DFT results

crystal, space group, case, functional, remark, result
indium(II) telluride, "R3m, #160", "Sb-for-Te substitution (Sb(Te)), site 3a at 0 0 0.49, in the growth that favours it most", r²SCAN+rVV10 with HSE06 band edges, -, defect formation energy with E_F halfway between the VBM and CBM 0.29 eV
wurtzite gallium mononitride, -, B-Be pair (B(Ga)–Be(Ga)), hybrid DFT (HSE06), -, binding energy E_b for (B(Ga)-Be(Ga))⁰ formed from B(Ga)⁰ + Be(Ga)⁰ (positive if bound) 0.47 eV; binding energy E_b for (B(Ga)-Be(Ga))⁻ formed from B(Ga)⁰ + Be(Ga)⁻ (positive if bound) -0.06 eV
Bi2Te3-type indium sesquitelluride, -, "(10-11) facet, top layer Te, then In and Te", r²SCAN+rVV10, -, half the trace of the surface stress tensor (tensile positive) -0.2 N/m
2H-MoS2, P63/mmc, F on S's site next to Se on S's site, DFT (r2SCAN), F_S–Se_S(0) has its parts in two layers; F_S–Se_S(-1) has its parts in two layers, (0/−) thermodynamic transition level above the valence band edge 1.03 eV
SrSnO2, "Pmmn, #59", "(001) facet, top layer Sn, then 2 O, from the bulk band edges", r²SCAN+rVV10, -, IP 5.5 eV
4H-SiC, P63mc, "Be on Si's site next to vanadium (V, which isn't a vacancy) on Si's site", hybrid DFT (HSE06), shallow levels aren't counted, highest thermodynamically stable charge state 0 e; minimum stable charge -2 e
LiCa7Ge3H3, "Pnma, #62", "Pm-for-Ca substitution (Pm(Ca)), site 8d at 0.18 0.12 0.55, in the growth that favours it most", r²SCAN with HSE06 band edges, -, E_form at the VBM (q = +1) -0.46 eV; E_form at the VBM (q = 0) 0.77 eV
Ba4TiSb4, "P4_2/nmc, #137", "interstitial Sb (Sb(i)), in the growth that favours it most", r²SCAN+rVV10 with HSE06 band edges, further charges may be stable, E_form at the VBM (q = +3) 0.90 eV; E_form at the VBM (q = +2) 0.96 eV; E_form at the VBM (q = +1) 1.04 eV; E_form at the VBM (q = 0) 1.58 eV; E_form at the VBM (q = -1) 2.37 eV
C15 LaRh2, -, "(100) facet, top layer a half layer of La, then 2 Rh", DFT (r2SCAN), -, "shift of the outer La atoms toward the vacuum, relative to the slab midplane -0.24 angstrom"
CdSnF6, "R-3, #148", interstitial Cd (Cd(i)), DD-RSH-CAM, further charges may be stable, (2+/+) thermodynamic transition level above the valence band edge 8.77 eV; (2+/+) thermodynamic transition level below the conduction band edge 1.57 eV
zinc-blende SiGe, F-43m, "P on Si's site next to interstitial H, an ordered alloy", hybrid DFT (HSE06), P_Si–H_i(+2) can rearrange into a lower defect; P_Si(+1) can rearrange into a lower defect, binding energy E_b for (P(Si)-H(i))²⁺ formed from P(Si)⁺ + H(i)⁺ (positive if bound) -0.34 eV
Sr5As3H, "P6_3/mcm, #193", "(0001) facet, top layer a half layer of Sr2H, then Sr3As3, from the bulk band edges", hybrid DFT (HSE06), -, CBM depth below vacuum 1.1 eV
aluminium orthovanadate, "I-4, #82", N-for-O substitution (N(O)), r²SCAN with HSE06 band edges, -, number of unpaired electrons in the +1 charge state 2; number of unpaired electrons in the 0 charge state 1; number of unpaired electrons in the -1 charge state 0.00
K3P6N11, P4132, "S on N's site, site 12d at 0.12 0.2 0.45", r²SCAN with HSE06 band edges, -, (+/−) thermodynamic transition level above the valence band edge 3.50 eV; (+/−) thermodynamic transition level below the conduction band edge 1.90 eV; (−/3−) thermodynamic transition level above the valence band edge 4.39 eV; (−/3−) thermodynamic transition level below the conduction band edge 1.00 eV
columbite-type zinc metavanadate, -, "(310) facet, top layer 3 O, then ZnV2, from the bulk band edges", hybrid DFT (HSE06), -, CBM depth below vacuum 5.8 eV
ZnGaON, Pmc21, "(010) surface, ending in O over Ga, from the bulk band edges", hybrid DFT (HSE06), -, IP 6.5 eV